Simulation summary

compound, space group, method, result
Sc5MgPt4, P4/mmm, r2SCAN, distance between the nearest scandium and platinum atoms 2.81 Å; distance between the nearest scandium and magnesium atoms 3.07 Å
TlSb₃S₅, #14, r2SCAN+rVV10, distance between the nearest antimony and sulfur atoms 2.44 Å; distance between the nearest thallium and sulfur atoms 3.04 Å
ScZr₂Ir₂, #63, r2SCAN, distance between the nearest zirconium and iridium atoms 2.79 Å; distance between the nearest scandium and iridium atoms 2.84 Å
Rb2ZnCl2F2, I4/mmm, r2SCAN, distance between the nearest zinc and fluorine atoms 2.23 Å; distance between the nearest zinc and chlorine atoms 2.33 Å; distance between the nearest rubidium and fluorine atoms 2.92 Å